First-principles data

Formula & Space group & Case & Theory & Result \\
\hline
Ba4GaTaO8 & C2/m & +2.4% [100] uniaxial strain & DFT (PBE) & unit-cell edge length a 14.39 angstrom; cell parameter along the b axis 4.071 angstrom; c lattice constant 8.261 angstrom; density ρ 6.679 g/cm^3; mean nearest-neighbour (NN) spacing 2.240 angstrom; min. Ba–1NN distance 2.762 angstrom \\
AgCuAl3 & Cm & +0.8% [100] uniaxial strain & r2SCAN meta-GGA & unit-cell edge length a 8.875 angstrom; cell parameter along the b axis 2.877 angstrom; c lattice constant 6.898 angstrom; density ρ 5.508 g/cm^3; mean nearest-neighbour (NN) spacing 2.644 angstrom; min. Cu–1NN distance 2.601 angstrom \\
LaYAl2O6 & I-42m & biaxially strained by -1.2% in the (001) plane & DFT (PBEsol) & unit-cell edge length a 5.199 angstrom; c lattice constant 7.614 angstrom; density ρ 6.096 g/cm^3; mean nearest-neighbour (NN) spacing 1.988 angstrom; min. La–1NN distance 2.477 angstrom; maximum distance from La to its first-shell neighbors 2.858 angstrom \\
Sc2GaN3 & P-3m1 & - & r2SCAN meta-GGA & unit-cell edge length a 3.136 angstrom; c lattice constant 7.538 angstrom; density ρ 5.216 g/cm^3; mean nearest-neighbour (NN) spacing 2.192 angstrom; min. Sc–1NN distance 2.216 angstrom; maximum distance from Sc to its first-shell neighbors 2.235 angstrom \\
GaAl2As3 & Imm2 & - & DFT (PBEsol) & unit-cell edge length a 4.015 angstrom; cell parameter along the b axis 12.04 angstrom; c lattice constant 5.672 angstrom; density ρ 4.220 g/cm^3; mean nearest-neighbour (NN) spacing 2.456 angstrom \\
Ag3CuNi2Sn2 & Pm & -2% biaxial strain in the (001) plane & DFT (PBEsol) & unit-cell edge length a 6.533 angstrom; cell parameter along the b axis 4.171 angstrom; c lattice constant 8.990 angstrom; density ρ 10.06 g/cm^3; mean nearest-neighbour (NN) spacing 2.615 angstrom; min. Ni–1NN distance 2.478 angstrom \\
Eu12Fe6Au & Im-3 & - & PBE+U & unit-cell edge length a 10.51 angstrom \\
PtReS4 & P2/m & at 4 GPa & rev-vdW-DF2 & unit-cell edge length a 4.877 angstrom; cell parameter along the b axis 3.291 angstrom; c lattice constant 6.317 angstrom; density ρ 8.354 g/cm^3; mean nearest-neighbour (NN) spacing 2.379 angstrom; min. Re–1NN distance 2.369 angstrom \\
GaBNAs & P-6m2 & under 1 GPa pressure & r2SCAN+D3(BJ) & unit-cell edge length a 3.261 angstrom; c lattice constant 7.254 angstrom; density ρ 4.213 g/cm^3; mean nearest-neighbour (NN) spacing 1.882 angstrom; min. B–1NN distance 1.882 angstrom; maximum distance from B to its first-shell neighbors 1.882 angstrom \\
TaNbO5 & P21/m & -1.2% [010] uniaxial strain & DFT (PBEsol) & unit-cell edge length a 3.904 angstrom; cell parameter along the b axis 3.786 angstrom; c lattice constant 13.04 angstrom; density ρ 6.097 g/cm^3; mean nearest-neighbour (NN) spacing 1.883 angstrom; min. Ta–1NN distance 1.870 angstrom \\
Fe2VAs3 & Pm & - & DFT (PBE) & unit-cell edge length a 5.589 angstrom; cell parameter along the b axis 3.335 angstrom; c lattice constant 18.39 angstrom; cell angle beta (conventional cell) 90.10 ° \\
AgInAu2Sn & P3m1 & under 4 GPa pressure & DFT (PBE) & unit-cell edge length a 4.564 angstrom; c lattice constant 5.938 angstrom; density ρ 11.40 g/cm^3; mean nearest-neighbour (NN) spacing 2.763 angstrom; min. Au–1NN distance 2.733 angstrom; maximum distance from Au to its first-shell neighbors 3.365 angstrom \\
LaAl2B & P6222 & - & DFT (PBE) & unit-cell edge length a 5.611 angstrom; c lattice constant 8.260 angstrom; density ρ 4.505 g/cm^3; mean nearest-neighbour (NN) spacing 2.434 angstrom \\
Ti2CSe2 & I4/mmm & at 6 GPa & PBE+D3(BJ) & unit-cell edge length a 4.062 angstrom; c lattice constant 9.943 angstrom; density ρ 5.378 g/cm^3; mean nearest-neighbour (NN) spacing 2.264 angstrom; mean distance d_avg of the 4 nearest atoms from the Se site 2.614 angstrom \\
MnFeNiO4 & Imma & +1.6% [100] uniaxial strain & DFT (PBEsol) & unit-cell edge length a 5.808 angstrom; cell parameter along the b axis 5.918 angstrom; c lattice constant 8.065 angstrom; density ρ 5.594 g/cm^3; mean nearest-neighbour (NN) spacing 1.912 angstrom; min. Fe–1NN distance 1.885 angstrom \\
Co2NiBi6O18 & P321 & - & PBE+U & unit-cell edge length a 9.032 angstrom; c lattice constant 5.016 angstrom \\